Relaxed structures from a DFT study of an ordered monolayer of the thiol C12H23F3S (R-SH → RS* + ½ H2, R = 12,12,12-trifluorododecyl) on bare TiN(100)

They can include metastable forms, forms that only their symmetry keeps from distorting, and reference structures, such as a clean host or a free molecule. Many lattices were held, and may come from another functional. Learned potentials proposed many of the starting structures, and made any amorphous part.

A slab (24 C, 6 F, 44 H, 20 N, 2 S and 20 Ti atoms), relaxed in rev-vdW-DF2 with the first 20 atoms held:
116
Lattice="5.7992 3.3138 0 -3.3138 5.7992 0 0 0 42" pbc="T T F"
N 0 0 1
Ti -0.414 2.071 1
N 1.657 2.485 1
Ti 3.728 2.9 1
N -0.828 4.142 1
Ti 1.243 4.556 1
N 3.314 4.971 1
Ti -1.243 6.213 1
N 0.828 6.628 1
Ti 2.9 7.042 1
Ti 0 0 3.112
N -0.414 2.071 3.112
Ti 1.657 2.485 3.112
N 3.728 2.9 3.112
Ti -0.828 4.142 3.112
N 1.243 4.557 3.112
Ti 3.314 4.971 3.112
N -1.243 6.213 3.112
Ti 0.828 6.628 3.112
N 2.9 7.042 3.112
Ti -0.387 2.056 5.221
Ti 3.711 2.876 5.219
Ti 1.218 4.571 5.228
N 3.313 4.974 5.237
Ti 2.918 7.068 5.231
N 1.652 2.488 5.269
N -0.821 4.138 5.278
Ti -1.24 6.211 5.268
N 0.834 6.633 5.276
N 2.483 9.107 5.271
Ti 3.307 4.973 7.216
N -0.446 2.011 7.267
N 3.662 2.927 7.256
N 1.279 4.62 7.294
N 2.962 7.01 7.309
Ti 1.608 2.47 7.388
Ti -0.775 4.143 7.389
Ti 0.833 6.681 7.378
Ti 2.493 9.073 7.393
N -1.242 6.213 7.471
S 1.454 8.186 9.538
S 0.354 3.093 9.561
H 2.175 4.661 9.852
H 3.344 6.831 10.241
C 1.406 4.235 10.527
H -1.572 5.774 10.642
C 2.684 7.567 10.733
H 0.787 5.077 10.878
H 2.611 2.625 11.301
C -2.282 5.358 11.384
H 2.109 7.03 11.507
H 0.377 0.4 11.681
C 2.082 3.513 11.692
H 3.835 4.776 11.712
H -0.919 3.946 12.296
H 1.308 3.141 12.391
C 3.074 4.414 12.431
C -1.537 4.812 12.605
H 0.101 6.236 12.641
H 2.547 5.313 12.804
H 4.339 2.853 13.245
H -2.281 4.405 13.32
C -0.662 5.83 13.335
C 3.774 3.734 13.607
H -1.277 6.698 13.641
H -0.313 1.742 13.652
H 3.014 3.339 14.312
H 0.605 4.334 14.251
C 4.715 4.681 14.354
C 0.028 5.227 14.56
H 1.734 6.56 14.607
H 4.147 5.574 14.68
H -3.142 5.644 15.247
H -0.745 4.853 15.262
C 0.954 6.19 15.302
C -0.401 0.736 15.567
H 1.311 2.059 15.611
H 0.384 7.085 15.617
H 2.177 4.649 16.204
C 0.528 1.7 16.308
H 4.624 3.676 16.267
C 1.623 5.554 16.521
H -0.042 2.601 16.607
H 3.368 6.839 16.577
H 0.841 5.198 17.222
H -1.569 5.975 17.256
C 2.573 6.491 17.267
C 1.194 1.092 17.543
H 2.951 2.349 17.548
H 2.024 7.402 17.576
C 2.141 2.062 18.248
H 3.769 4.939 18.176
H 0.411 0.761 18.255
H 1.598 2.997 18.48
C 3.206 5.838 18.495
H -0.838 3.793 18.628
H 2.405 5.481 19.167
C -1.665 3.454 19.278
H -0.007 6.375 19.326
H 4.556 2.738 19.518
C -0.559 7.308 19.537
H -2.218 4.36 19.583
C 3.693 2.533 20.177
H 1.958 1.245 20.254
H -0.482 1.895 20.255
H 3.163 3.484 20.336
C -1.096 2.771 20.523
F 0.851 4.148 20.616
H 3.894 5.734 21.183
C -0.225 3.677 21.351
F 1.663 6.766 21.458
C 0.935 7.93 21.518
F -0.892 4.779 21.802
F 5.099 3.092 22.008
F 0.298 3.045 22.435
F 3.277 1.942 22.452

A slab (24 C, 6 F, 44 H, 20 N, 2 S and 20 Ti atoms), relaxed in rev-vdW-DF2 with the first 20 atoms held:
116
Lattice="0 10.77 0 -4.1423 -0.8285 0 0 0 42" pbc="T T F"
Ti -2.071 -0.414 1
N 0 0 1
N -2.485 1.657 1
Ti -0.414 2.071 1
Ti -2.9 3.728 1
N -0.828 4.142 1
N -3.314 5.799 1
Ti -1.243 6.213 1
Ti -3.728 7.87 1
N -1.657 8.285 1
N -2.071 -0.414 3.112
Ti 0 0 3.112
Ti -2.485 1.657 3.112
N -0.414 2.071 3.112
N -2.9 3.728 3.112
Ti -0.828 4.142 3.112
Ti -3.314 5.799 3.112
N -1.243 6.214 3.112
N -3.728 7.87 3.112
Ti -1.657 8.285 3.112
Ti -2.084 -0.41 5.226
Ti -0.397 2.067 5.222
Ti -2.896 3.744 5.247
N -0.822 4.142 5.246
Ti -1.244 6.211 5.218
Ti -3.729 7.857 5.243
N -2.473 1.662 5.269
N -3.315 5.799 5.253
N -1.661 8.284 5.25
N -0.009 10.764 5.267
N -0.364 2.121 7.275
Ti -0.819 4.155 7.251
N -1.25 6.204 7.298
Ti -1.663 8.272 7.259
N -2.119 10.304 7.28
Ti -0.025 0.017 7.368
Ti -2.449 1.643 7.369
N -2.882 3.724 7.387
N -3.737 7.887 7.366
Ti -3.315 5.801 7.467
S -1.125 0.967 9.534
H -0.251 4.585 9.771
S -3.498 6.033 9.821
H -2.301 9.643 9.823
C -1.887 -0.37 10.519
C -4.089 4.469 10.566
H -2.216 3.434 10.88
H -0.035 9.361 10.902
H -2.747 0.062 11.056
H -0.866 5.554 11.118
C -3.061 3.815 11.482
C -0.89 9.758 11.476
H -4.075 1.907 11.65
H -1.915 7.86 11.602
H -2.648 4.587 12.157
H -0.487 10.532 12.156
C -3.656 2.682 12.321
C -1.508 8.623 12.293
H -3.805 6.737 12.649
H -1.801 1.632 12.692
H -0.365 3.905 12.905
H -2.368 9.009 12.873
C -0.507 7.964 13.241
C -2.642 2.049 13.275
H -1.559 6.084 13.427
H -3.695 0.181 13.53
H -2.202 2.841 13.913
H -0.073 8.733 13.91
C -1.111 6.849 14.092
C -3.242 0.964 14.167
H -3.421 4.92 14.43
H -1.407 -0.122 14.53
H -1.95 7.256 14.688
H -4.076 1.394 14.753
C -0.105 6.179 15.026
C -2.236 0.314 15.116
H -1.177 4.317 15.27
H -3.32 9.233 15.37
H -3.781 6.122 15.67
H -1.777 1.096 15.753
C -0.714 5.093 15.91
C -2.849 10.005 16.008
H -3.034 3.152 16.271
H -1.038 8.875 16.361
H -1.542 5.527 16.502
H -3.673 -0.324 16.601
C -3.853 3.606 16.857
C -1.851 9.337 16.951
H -0.795 2.584 17.153
H -2.955 7.497 17.239
H -3.381 4.387 17.485
H -1.37 10.109 17.581
C -0.34 3.384 17.769
C -2.49 8.288 17.86
H -2.721 1.373 18.216
H -1.171 3.849 18.329
H -0.74 7.086 18.296
H -3.315 8.758 18.424
C -3.499 1.936 18.763
C -1.512 7.65 18.848
H -0.569 1.012 19.234
H -2.988 2.74 19.318
H -2.738 5.902 19.302
H -0.996 8.445 19.411
C -0.069 1.845 19.754
C -2.234 6.727 19.83
F -2.31 -0.359 20.214
H -0.843 2.401 20.306
F -0.34 5.338 20.28
H -3.005 7.283 20.385
C -3.311 0.402 20.792
C -1.337 6.099 20.864
F -3.974 -0.434 21.637
F -2.69 1.343 21.566
F -0.713 7.031 21.646
F -2.005 5.259 21.701

A slab (24 C, 6 F, 44 H, 20 N, 2 S and 20 Ti atoms), relaxed in rev-vdW-DF2 with the first 20 atoms held:
116
Lattice="0 10.77 0 -4.1423 -0.8285 0 0 0 42" pbc="T T F"
Ti -2.071 -0.414 1
N 0 0 1
N -2.485 1.657 1
Ti -0.414 2.071 1
Ti -2.9 3.728 1
N -0.828 4.142 1
N -3.314 5.799 1
Ti -1.243 6.213 1
Ti -3.728 7.87 1
N -1.657 8.285 1
N -2.071 -0.414 3.112
Ti 0 0 3.112
Ti -2.485 1.657 3.112
N -0.414 2.071 3.112
N -2.9 3.728 3.112
Ti -0.828 4.142 3.112
Ti -3.314 5.799 3.112
N -1.243 6.214 3.112
N -3.728 7.87 3.112
Ti -1.657 8.285 3.112
Ti -2.087 -0.41 5.224
Ti -0.401 2.067 5.224
Ti -2.898 3.741 5.243
N -0.824 4.143 5.248
Ti -1.241 6.216 5.219
Ti -3.732 7.853 5.245
N -1.663 8.285 5.245
N -2.475 1.662 5.266
N -3.312 5.8 5.253
N -0.012 10.765 5.27
N -0.365 2.123 7.277
Ti -0.822 4.155 7.256
N -1.236 6.222 7.299
Ti -1.667 8.272 7.25
N -2.121 10.306 7.276
Ti -0.036 0.015 7.369
Ti -2.459 1.638 7.367
N -2.889 3.712 7.366
N -3.746 7.875 7.383
Ti -3.312 5.797 7.467
S -1.362 0.697 9.535
H -0.181 2.789 9.82
S -3.153 5.585 9.826
H -2.262 7.865 9.763
C -0.601 2.035 10.516
C -2.546 7.148 10.563
H -2.449 3.086 10.892
H -0.276 9.001 10.91
H -3.887 0.775 11.058
H -1.616 6.893 11.094
C -1.598 2.685 11.469
C -3.563 7.795 11.497
H -0.566 4.579 11.599
H -2.55 9.704 11.658
H -2.007 1.914 12.148
H -3.961 7.017 12.176
C -0.975 3.816 12.288
C -2.964 8.929 12.331
H -2.821 4.873 12.649
H -0.679 0.033 12.705
H -0.117 3.426 12.867
H -2.11 8.537 12.913
C -1.974 4.476 13.238
C -3.977 9.56 13.287
H -0.927 6.359 13.417
H -2.925 0.66 13.537
H -2.405 3.707 13.909
H -0.272 9.598 13.928
C -1.367 5.593 14.085
C -3.38 -0.121 14.175
H -3.201 6.685 14.436
H -1.075 1.794 14.526
H -0.522 5.189 14.674
H -2.547 10.223 14.766
C -2.369 6.259 15.027
C -0.247 1.362 15.118
H -1.301 8.123 15.264
H -3.304 2.385 15.363
H -2.828 5.485 15.674
H -0.708 0.584 15.758
C -1.759 7.347 15.907
C -3.779 1.618 16.004
H -1.449 3.581 16.341
H -3.584 8.454 16.27
H -0.927 6.916 16.496
H -2.959 1.18 16.604
C -0.639 3.123 16.939
C -2.761 8.004 16.856
H -1.679 9.857 17.136
H -3.682 4.139 17.219
H -3.229 7.224 17.488
H -1.123 2.355 17.572
C -0.002 4.177 17.842
C -2.131 9.061 17.759
H -3.895 -0.532 18.2
H -1.753 5.377 18.28
H -1.297 8.602 18.32
H -3.318 2.883 18.407
C -0.98 4.812 18.831
C -3.111 9.688 18.751
H -1.899 0.68 19.178
H -3.902 5.735 19.29
H -3.613 8.89 19.322
H -1.495 4.017 19.393
C -2.395 -0.141 19.72
C -0.259 5.734 19.815
F -0.163 2.058 20.151
F -2.155 7.115 20.279
H -1.619 10.087 20.282
H -3.626 4.349 20.366
C -3.293 0.498 20.745
C -1.154 6.352 20.855
F -3.897 -0.422 21.555
F -2.63 1.369 21.555
F -1.775 5.413 21.63
F -0.486 7.186 21.698

A slab (12 C, 3 F, 22 H, 12 N, 1 S and 12 Ti atoms), relaxed in rev-vdW-DF2 with the first 12 atoms held:
62
Lattice="-3.3138 5.7992 0 -4.1423 -0.8285 0 0 0 42" pbc="T T F"
Ti -2.071 -0.414 1
N 0 0 1
Ti -4.557 1.243 1
N -2.485 1.657 1
N -4.971 3.314 1
Ti -2.9 3.728 1
N -2.071 -0.414 3.112
Ti 0 0 3.112
N -4.557 1.243 3.112
Ti -2.485 1.657 3.112
Ti -4.971 3.314 3.112
N -2.9 3.728 3.112
Ti -2.912 3.74 5.219
Ti -5.369 5.372 5.227
N -4.133 -0.822 5.274
Ti -4.558 1.245 5.26
N -2.486 1.656 5.255
N -4.978 3.308 5.263
N -2.03 -0.367 7.289
Ti -2.49 1.662 7.258
N -2.946 3.685 7.278
N -4.557 1.245 7.432
Ti -4.992 3.331 7.37
Ti -7.421 4.957 7.372
S -6.034 4.201 9.564
H -3.164 2.989 9.722
H -4.958 1.542 10.385
C -2.594 3.598 10.45
C -5.675 1.919 11.14
H -2.704 0.926 11.203
H -3.335 3.98 11.173
H -5.09 2.551 11.833
H -0.369 0.329 11.873
C -2.137 1.567 11.903
C -1.09 0.714 12.619
H -2.87 1.945 12.642
H -5.573 4.701 12.694
H -4.646 0.522 13.308
C -5.013 5.347 13.397
H -3.218 4.136 13.463
H -2.451 -0.061 14.11
H -5.118 2.663 14.188
C -3.991 4.508 14.162
C -4.608 3.328 14.912
H -3.449 5.155 14.88
H -2.793 2.155 15.054
H -5.4 3.697 15.589
H -4.672 0.638 15.732
C -3.597 2.517 15.723
C -4.219 1.335 16.464
H -3.103 3.182 16.457
H -2.414 0.162 16.706
H -5.045 1.7 17.096
C -3.219 0.576 17.338
H -3.555 5.364 17.437
H -2.748 1.283 18.044
C -3.897 -0.549 18.12
F -5.287 3.838 18.244
H -0.534 0.681 18.785
C -6.279 4.447 18.987
F -2.77 4.273 19.66
F -5.648 5.217 19.928

A slab (12 C, 3 F, 22 H, 12 N, 1 S and 12 Ti atoms), relaxed in rev-vdW-DF2 with the first 12 atoms held:
62
Lattice="-3.3138 5.7992 0 -4.1423 -0.8285 0 0 0 42" pbc="T T F"
Ti -2.071 -0.414 1
N 0 0 1
Ti -4.557 1.243 1
N -2.485 1.657 1
N -4.971 3.314 1
Ti -2.9 3.728 1
N -2.071 -0.414 3.112
Ti 0 0 3.112
N -4.557 1.243 3.112
Ti -2.485 1.657 3.112
Ti -4.971 3.314 3.112
N -2.9 3.728 3.112
Ti -2.913 3.737 5.22
Ti -5.369 5.372 5.227
N -4.133 -0.823 5.273
Ti -4.556 1.245 5.26
N -2.484 1.655 5.255
N -4.978 3.308 5.263
N -2.028 -0.369 7.291
Ti -2.488 1.659 7.258
N -2.945 3.683 7.277
N -4.554 1.242 7.43
Ti -4.991 3.33 7.369
Ti -7.42 4.956 7.372
S -6.036 4.195 9.561
H -3.19 2.996 9.721
H -4.977 1.517 10.364
C -2.601 3.593 10.446
C -5.688 1.895 11.124
H -2.723 0.905 11.167
H -3.329 3.981 11.178
H -5.095 2.515 11.821
H -0.396 0.302 11.864
C -2.163 1.543 11.877
C -1.126 0.685 12.602
H -2.904 1.921 12.607
H -5.613 4.674 12.663
H -4.69 0.492 13.3
H -3.267 4.097 13.433
C -5.056 5.316 13.372
H -2.496 -0.095 14.084
C -4.035 4.473 14.135
H -5.177 2.636 14.167
C -4.654 3.294 14.887
H -3.489 5.118 14.85
H -2.846 2.107 15.007
H -5.435 3.668 15.574
H -4.725 0.601 15.701
C -3.64 2.474 15.685
C -4.263 1.295 16.43
H -3.132 3.133 16.415
H -2.462 0.113 16.664
H -5.083 1.664 17.068
C -3.263 0.531 17.3
H -3.604 5.322 17.406
H -2.785 1.236 18.003
C -3.942 -0.591 18.085
F -5.329 3.801 18.211
H -0.577 0.644 18.751
C -6.324 4.407 18.953
F -2.813 4.23 19.624
F -5.696 5.177 19.896

A slab (12 C, 3 F, 22 H, 12 N, 1 S and 12 Ti atoms), relaxed in rev-vdW-DF2 with the first 12 atoms held:
62
Lattice="-3.3138 5.7992 0 -4.1423 -0.8285 0 0 0 42" pbc="T T F"
Ti -2.071 -0.414 1
N 0 0 1
Ti -4.557 1.243 1
N -2.485 1.657 1
N -4.971 3.314 1
Ti -2.9 3.728 1
N -2.071 -0.414 3.112
Ti 0 0 3.112
N -4.557 1.243 3.112
Ti -2.485 1.657 3.112
Ti -4.971 3.314 3.112
N -2.9 3.728 3.112
Ti -2.063 -0.395 5.228
Ti -4.565 1.226 5.218
N -2.494 1.658 5.263
N -4.973 3.314 5.254
Ti -2.9 3.721 5.258
N -7.446 4.966 5.274
N -4.618 1.264 7.276
Ti -4.973 3.307 7.258
N -5.33 5.356 7.289
Ti -4.115 -0.806 7.371
Ti -2.499 1.631 7.369
N -2.9 3.726 7.429
S -3.134 0.428 9.559
H -5.114 1.792 9.717
C -4.34 1.473 10.442
H -3.198 3.308 10.351
C -3.702 2.684 11.116
H -4.859 0.834 11.176
H -5.491 3.903 11.171
H -2.91 2.344 11.808
H -3.578 5.365 11.84
C -4.722 3.535 11.874
H -5.251 2.903 12.613
C -4.092 4.731 12.588
H -2.558 0.149 12.665
H -3.302 4.374 13.276
C -1.79 -0.23 13.367
H -4.736 0.748 13.429
C -1.168 0.94 14.129
H -2.913 2.217 14.146
H -5.644 4.919 14.082
H -0.422 0.551 14.85
C -2.19 1.798 14.873
H -5.099 2.744 15.018
H -2.784 1.156 15.55
C -5.71 2.106 15.684
H -3.277 4.263 15.674
H -5.007 1.682 16.426
C -2.599 3.795 16.413
H -5.526 4.744 16.656
H -3.229 3.146 17.044
C -6.113 4.052 17.288
H -0.441 0.333 17.381
H -5.408 3.583 17.997
C -7.174 4.832 18.065
F -2.625 1.074 18.191
H -3.598 4.99 18.73
C -3.31 0.132 18.933
F -4.282 0.817 19.601
F -2.435 -0.336 19.877

A slab (24 C, 6 F, 44 H, 28 N, 2 S and 28 Ti atoms), relaxed in rev-vdW-DF2 with the first 28 atoms held:
132
Lattice="-5.7992 7.4561 0 -5.7992 -3.3138 0 0 0 42" pbc="T T F"
Ti -6.214 -1.243 1
N -4.142 -0.829 1
Ti -2.071 -0.414 1
N 0 0 1
N -6.628 0.828 1
Ti -4.557 1.243 1
N -2.485 1.657 1
N -9.113 2.485 1
Ti -7.042 2.9 1
N -4.971 3.314 1
Ti -2.9 3.728 1
Ti -9.527 4.556 1
N -7.456 4.971 1
Ti -5.385 5.385 1
N -6.214 -1.243 3.112
Ti -4.142 -0.829 3.112
N -2.071 -0.414 3.112
Ti 0 0 3.112
Ti -6.628 0.828 3.112
N -4.557 1.243 3.112
Ti -2.485 1.657 3.112
Ti -9.113 2.485 3.112
N -7.042 2.9 3.112
Ti -4.971 3.314 3.112
N -2.9 3.728 3.112
N -9.527 4.557 3.112
Ti -7.456 4.971 3.112
N -5.385 5.385 3.112
Ti -6.196 -1.233 5.233
Ti -2.087 -0.419 5.218
Ti -4.555 1.253 5.235
N -2.48 1.662 5.249
N -9.115 2.486 5.247
Ti -7.024 2.917 5.239
Ti -2.922 3.728 5.215
Ti -9.517 4.566 5.206
N -5.8 7.452 5.247
N -4.143 -0.826 5.261
N -6.631 0.833 5.255
N -4.972 3.313 5.265
N -7.459 4.975 5.273
Ti -5.4 5.359 5.252
Ti -0.004 0.004 7.243
Ti -9.119 2.467 7.246
N -2.043 -0.365 7.278
N -8.675 0.432 7.32
Ti -6.612 0.829 7.258
Ti -2.49 1.674 7.256
N -9.552 4.51 7.252
N -6.209 -1.237 7.394
Ti -4.131 -0.844 7.379
N -4.55 1.216 7.35
N -7.068 2.905 7.363
Ti -7.482 4.997 7.36
N -5.396 5.391 7.434
Ti -4.982 3.317 7.458
S -3.268 -1.793 9.552
H -1.767 1.011 9.732
S -4.704 2.766 9.793
H -9.025 2.31 9.915
H -5.535 4.942 10.475
H -0.771 -0.178 10.603
C -1.709 0.412 10.665
C -2.925 -0.496 10.8
H -3.829 0.134 10.839
C -4.711 4.287 10.81
C -9.194 1.751 10.863
H -6.216 -0.385 11.038
H -8.342 1.052 10.96
H -7.686 4.112 11.346
H -2.86 -1.029 11.764
H -2.612 1.965 11.841
H -4.963 3.952 11.83
C -6.28 -1.012 11.95
C -1.682 1.366 11.863
H -10.033 3.461 11.892
H -5.346 -1.606 11.974
C -9.205 2.74 12.035
C -7.905 3.512 12.248
H -7.062 2.802 12.355
H -5.021 1.429 12.5
H -1.73 0.765 12.793
H -6.577 5.906 12.756
H -9.446 2.178 12.959
H -7.289 0.494 13.129
C -6.367 -0.119 13.19
C -5.166 0.799 13.4
H -8.889 5.057 13.403
H -4.246 0.187 13.492
C -7.982 4.422 13.478
C -6.758 5.315 13.676
H -5.86 4.682 13.803
H -3.914 3.222 13.993
H -6.497 -0.759 14.086
H -5.477 -3.006 14.177
H -8.133 3.806 14.387
H -6.214 2.311 14.543
C -5.304 1.686 14.636
H -1.974 -0.554 14.747
C -4.092 2.583 14.881
C -6.879 6.259 14.872
H -3.188 1.953 14.985
C -5.646 7.141 15.077
H -10.546 3.186 15.168
H -5.468 1.051 15.529
H -8.544 1.626 15.621
H -4.361 -1.184 15.731
H -7.061 5.669 15.79
H -5.11 4.139 15.99
C -4.25 3.456 16.124
H -6.65 -2.085 16.213
C -5.762 -2.737 16.312
C -8.8 0.954 16.46
C -4.526 -1.876 16.576
H -7.941 0.272 16.592
H -9.427 4.942 16.639
H -4.507 2.814 16.986
H -0.164 -0.057 17.198
F -7.432 3.475 17.157
F -3.147 0.644 17.254
H -9.849 2.475 17.619
C -9.007 1.772 17.736
H -5.536 -0.385 17.814
C -4.683 -1.081 17.875
C -7.807 2.585 18.135
C -3.474 -0.264 18.236
F -2.357 -1.033 18.434
F -6.703 1.806 18.387
H -3.449 4.426 18.587
H -4.872 -1.758 18.726
F -8.033 3.321 19.265
F -3.66 0.461 19.382

A slab (24 C, 6 F, 44 H, 28 N, 2 S and 28 Ti atoms), relaxed in rev-vdW-DF2 with the first 28 atoms held:
132
Lattice="-5.7992 7.4561 0 -5.7992 -3.3138 0 0 0 42" pbc="T T F"
Ti -6.214 -1.243 1
N -4.142 -0.829 1
Ti -2.071 -0.414 1
N 0 0 1
N -6.628 0.828 1
Ti -4.557 1.243 1
N -2.485 1.657 1
N -9.113 2.485 1
Ti -7.042 2.9 1
N -4.971 3.314 1
Ti -2.9 3.728 1
Ti -9.527 4.556 1
N -7.456 4.971 1
Ti -5.385 5.385 1
N -6.214 -1.243 3.112
Ti -4.142 -0.829 3.112
N -2.071 -0.414 3.112
Ti 0 0 3.112
Ti -6.628 0.828 3.112
N -4.557 1.243 3.112
Ti -2.485 1.657 3.112
Ti -9.113 2.485 3.112
N -7.042 2.9 3.112
Ti -4.971 3.314 3.112
N -2.9 3.728 3.112
N -9.527 4.557 3.112
Ti -7.456 4.971 3.112
N -5.385 5.385 3.112
Ti -6.196 -1.233 5.233
Ti -2.087 -0.419 5.218
Ti -4.555 1.253 5.235
N -2.48 1.662 5.249
N -9.115 2.486 5.247
Ti -7.024 2.917 5.239
Ti -2.922 3.728 5.215
Ti -9.516 4.565 5.206
N -5.8 7.453 5.247
N -4.143 -0.826 5.26
N -6.631 0.833 5.255
N -4.972 3.313 5.265
N -7.46 4.975 5.274
Ti -5.401 5.358 5.252
Ti -0.005 0.004 7.242
Ti -9.119 2.466 7.246
N -2.043 -0.365 7.278
N -8.676 0.432 7.32
Ti -6.612 0.829 7.258
N -4.551 1.215 7.348
Ti -2.491 1.674 7.256
N -9.552 4.509 7.251
N -6.209 -1.237 7.395
Ti -4.131 -0.844 7.378
N -7.068 2.904 7.363
Ti -7.483 4.996 7.363
N -5.395 5.391 7.434
Ti -4.982 3.317 7.456
S -3.261 -1.796 9.55
H -1.763 1.011 9.726
S -4.704 2.753 9.789
H -9.029 2.291 9.914
H -5.539 4.923 10.489
H -0.761 -0.176 10.592
C -1.7 0.411 10.657
C -2.914 -0.5 10.797
H -3.818 0.128 10.841
C -4.711 4.269 10.815
C -9.196 1.736 10.865
H -6.209 -0.384 11.03
H -8.343 1.038 10.963
H -7.688 4.098 11.337
H -2.843 -1.034 11.76
H -2.603 1.962 11.837
H -4.956 3.927 11.834
C -6.271 -1.012 11.942
C -1.671 1.364 11.857
H -10.034 3.45 11.888
H -5.336 -1.605 11.964
C -9.206 2.729 12.032
C -7.906 3.502 12.242
H -7.064 2.793 12.351
H -5.007 1.424 12.487
H -6.577 5.898 12.742
H -1.717 0.763 12.785
H -9.446 2.171 12.96
H -7.277 0.495 13.122
C -6.356 -0.119 13.182
C -5.152 0.797 13.389
H -8.89 5.053 13.388
H -4.234 0.183 13.482
C -7.984 4.418 13.468
C -6.759 5.311 13.664
H -5.862 4.677 13.794
H -3.895 3.217 13.969
H -6.485 -0.758 14.079
H -5.479 -3.008 14.157
H -8.136 3.805 14.378
H -6.195 2.315 14.528
C -5.287 1.688 14.622
H -1.975 -0.554 14.729
C -4.072 2.584 14.861
C -6.88 6.259 14.856
H -3.17 1.952 14.966
H -10.548 3.185 15.149
C -5.647 7.141 15.058
H -5.45 1.058 15.518
H -8.517 1.626 15.582
H -4.364 -1.178 15.708
H -7.063 5.673 15.776
H -5.084 4.148 15.963
C -4.226 3.464 16.099
H -6.647 -2.084 16.195
C -5.759 -2.736 16.292
C -8.773 0.96 16.426
C -4.522 -1.875 16.55
H -7.915 0.276 16.56
H -9.422 4.944 16.602
H -4.482 2.828 16.965
F -7.393 3.483 17.103
H -0.157 -0.054 17.179
F -3.148 0.648 17.228
H -9.809 2.496 17.579
C -8.971 1.787 17.698
H -5.525 -0.396 17.809
C -4.668 -1.089 17.856
C -7.763 2.596 18.085
C -3.458 -0.268 18.208
F -6.66 1.811 18.327
F -2.336 -1.033 18.387
H -9.212 1.135 18.554
H -4.844 -1.772 18.704
F -7.972 3.332 19.217
F -3.635 0.449 19.361

A slab (24 C, 6 F, 44 H, 28 N, 2 S and 28 Ti atoms), relaxed in rev-vdW-DF2 with the first 28 atoms held:
132
Lattice="-5.7992 7.4561 0 -5.7992 -3.3138 0 0 0 42" pbc="T T F"
Ti -6.214 -1.243 1
N -4.142 -0.829 1
Ti -2.071 -0.414 1
N 0 0 1
N -6.628 0.828 1
Ti -4.557 1.243 1
N -2.485 1.657 1
N -9.113 2.485 1
Ti -7.042 2.9 1
N -4.971 3.314 1
Ti -2.9 3.728 1
Ti -9.527 4.556 1
N -7.456 4.971 1
Ti -5.385 5.385 1
N -6.214 -1.243 3.112
Ti -4.142 -0.829 3.112
N -2.071 -0.414 3.112
Ti 0 0 3.112
Ti -6.628 0.828 3.112
N -4.557 1.243 3.112
Ti -2.485 1.657 3.112
Ti -9.113 2.485 3.112
N -7.042 2.9 3.112
Ti -4.971 3.314 3.112
N -2.9 3.728 3.112
N -9.527 4.557 3.112
Ti -7.456 4.971 3.112
N -5.385 5.385 3.112
Ti -6.203 -1.239 5.208
Ti -2.097 -0.444 5.242
Ti -8.672 0.441 5.233
Ti -4.571 1.24 5.206
N -2.486 1.656 5.24
Ti -7.055 2.9 5.229
N -4.963 3.319 5.248
Ti -9.521 4.558 5.238
Ti -5.383 5.385 5.24
N -5.809 7.448 5.247
N -4.15 -0.827 5.268
N -6.623 0.828 5.257
N -9.116 2.493 5.272
N -7.458 4.964 5.284
Ti -2.478 1.654 7.228
Ti -4.949 3.342 7.24
Ti -5.813 7.426 7.24
N -6.252 -1.296 7.268
N -4.517 1.292 7.263
N -6.98 2.871 7.282
N -9.593 4.592 7.3
Ti -4.188 -0.8 7.356
N -2.094 -0.419 7.427
N -8.68 0.417 7.411
Ti -6.597 0.82 7.366
Ti -9.072 2.486 7.39
Ti -7.505 4.951 7.389
N -5.385 5.383 7.42
S -5.43 0.254 9.554
S -8.193 3.509 9.58
H -10.358 4.554 9.749
H -6.698 -1.783 9.803
H -2.617 3.344 10.067
H -4.788 5.404 10.424
C -6.502 -0.91 10.46
C -9.683 4.059 10.476
C -7.826 -0.315 10.938
H -6.606 6.978 11.046
H -3.011 1.077 11.123
C -10.389 2.889 11.165
H -9.394 4.83 11.211
H -5.924 -1.288 11.321
H -4.808 2.784 11.413
H -7.63 0.589 11.542
C -2.825 1.974 11.747
C -5.903 6.625 11.826
H -9.709 2.449 11.919
H -6.798 4.66 11.972
C -4.165 2.492 12.267
H -2.76 -1.059 12.512
H -5.059 0.544 12.494
H -11.517 4.18 12.488
H -2.212 1.628 12.603
C -6.584 5.522 12.633
H -6.89 2.247 12.848
H -4.004 3.409 12.866
C -4.895 1.448 13.111
C -7.877 6.005 13.292
H -5.889 5.149 13.411
H -8.809 4.058 13.462
C -6.232 1.922 13.679
H -4.776 -1.66 13.949
H -1.852 -0.586 13.948
H -7.092 -0.053 13.885
H -4.238 1.126 13.944
C -8.595 4.932 14.108
H -8.97 1.562 14.291
H -6.072 2.823 14.302
C -6.935 0.849 14.509
C -4.096 -2.03 14.742
H -10.857 3.496 14.941
H -7.92 4.561 14.902
C -8.271 1.293 15.106
H -6.264 0.523 15.328
H -3.877 -1.152 15.383
H -3.272 2.619 15.387
H -0.993 1.088 15.459
C -10.61 4.367 15.58
H -8.125 2.214 15.696
H -5.114 4.33 15.876
C -3.1 3.532 15.991
C -6.083 -2.562 16.241
H -9.921 3.994 16.36
C -4.415 3.961 16.647
H -7.053 6.29 16.569
H -5.291 1.968 16.712
H -5.833 -1.662 16.836
H -8.177 -0.062 16.78
H -2.949 0.627 17.034
C -0.971 -0.271 17.149
F -7.246 3.761 17.266
H -4.228 4.802 17.337
C -5.059 2.796 17.403
C -2.214 0.334 17.802
H -6.066 6.851 17.931
C -6.341 3.152 18.105
F -3.404 -1.713 18.16
H -4.383 2.401 18.178
H -1.947 1.243 18.368
F -6.975 2.042 18.603
C -2.93 -0.577 18.765
F -6.148 4.006 19.151
F -4.024 0.047 19.321
F -2.139 -0.979 19.799
